DFT results

NbRh (space group No. 51), Cd atom occupying a Rh lattice site (site 2 of 2), 8.33% Cd doping; DFT-r2SCAN; lattice parameter a 13.72 Å; lattice parameter b 2.844 Å; cell length c 4.876 Å; doped-site bond distance d<sub>avg</sub>, averaged over the 12 nearest neighbours 2.851 Å; change in average atomic volume 1.339 %
Cu7Zn2Ga2 (space group Imm2); DFT-HSE06; density of states within about 0.4 eV of the Fermi energy 0.218 states/eV per atom
Y<sub>2</sub>Ag<sub>2</sub>Mg<sub>2</sub>Ga (space group No. 8); DFT-HSE06; E<sub>form</sub> -0.33 eV/atom
TiTaMn, (110) thin film, about 11 Å thick, with iron in place of the outermost manganese; OFR2; density of states within about 0.2 eV of the Fermi energy 0.808 states/eV per atom
NbW<sub>3</sub>Mo<sub>6</sub> (space group No. 11); DFT-PBEsol; Debye temperature derived from elastic moduli 418.2 K
Ni<sub>6</sub>AuIn<sub>3</sub>Sn<sub>2</sub> (space group No. 25), Si atom occupying a Sn lattice site (site 1 of 2), 1/4 substitution; DFT-HSE06; density of states within about 0.4 eV of the Fermi energy 0.410 states/eV per atom
hexagonal LaPO<sub>4</sub>, neutral Cu interstitial defect, 36-atom supercell; DFT-HSE06; maximum change in position of a host atom 0.370 Å
YPt<sub>2</sub>Al(10-10) slab (space group No. 194), 3.7-Å-thick slab; DFT-PBEsol; work function 3.58 eV
Ba<sub>2</sub>As(110) slab (space group No. 225), 13.6-Å-thick slab; r2SCAN+SOC; work function 2.42 eV
FeNiTe, 2D form; DFT (LDA); density of states within about 0.4 eV of the Fermi energy 0.813 states/eV per atom; spin polarisation near the Fermi level -22.69 %; maximum spin magnetic moment on a single atom 2.740 μB
SrCaAu<sub>3</sub>Ag (space group No. 5); DFT-r2SCAN; density of states within about 0.4 eV of the Fermi energy 0.335 states/eV per atom
ZrIn<sub>2</sub>Al(100) slab (space group No. 139), 8.2-Å-thick slab; DFT-PBEsol; work function 4.22 eV
Nb8Al (space group Fmmm); PET-MAD-S 1.6 (machine-learned potential); incompressibility 131 GPa
Pb3SnSe2Te2 (space group P4mm), In substituting for Sn, 1 in 4; r2SCAN+rVV10; calculated E<sub>gap</sub> (HOMO-LUMO) 0.000 eV
TiV<sub>2</sub>(110) slab (space group No. 139), 6.4-Å-thick slab; HSEsol; work function 4.84 eV
Y<sub>3</sub>AsS<sub>2</sub>(11-20) slab (space group No. 164), 9.8-Å-thick slab; DFT (LDA); calculated VBM–CBM gap 0.00 eV
La3Cu (space group Pnma), (100) surface, 10.5 Å film; DFT-HSE06; work function 2.91 eV
HfRh<sub>6</sub>Sb (space group No. 123), neutral C interstitial defect, 32-atom supercell, elemental reference states; r2SCAN+SOC; formation enthalpy -0.08 eV
InSeS (space group No. 8); HSE06+D3(BJ); calculated VBM–CBM gap 1.21 eV
Fr<sub>2</sub>RbLuF<sub>6</sub>(110) slab (space group No. 225), 6.8-Å-thick slab; r2SCAN+D3(BJ)-ATM; VBM depth below vacuum 6.33 eV
Co<sub>2</sub>RhAg<sub>2</sub>Al<sub>5</sub> (space group No. 38); DFT (LDA); density of states within about 0.4 eV of the Fermi energy 0.361 states/eV per atom
Ba<sub>2</sub>Ca<sub>2</sub>Ag<sub>4</sub>Te<sub>3</sub>SF<sub>4</sub> (space group No. 107); DFT-HSE06; E<sub>form</sub> -2.06 eV/atom
Y<sub>6</sub>C<sub>3</sub>Se<sub>2</sub> (space group No. 12), neutral Se vacancy, 33-atom supercell, elemental reference states; DFT-r2SCAN; formation enthalpy 4.62 eV
NiAlGe(110) slab (space group No. 216), 7.9-Å-thick slab; DFT-HSE06 (remark: doubtful); density of states within about 0.2 eV of the Fermi energy 0.462 states/eV per atom